First-principles data

the Σ17(530)[001] STGB in bcc W was studied in DFT-r2SCAN (remark: not checked against measurements), where its work of separation, W_sep equals 5.08 J m⁻².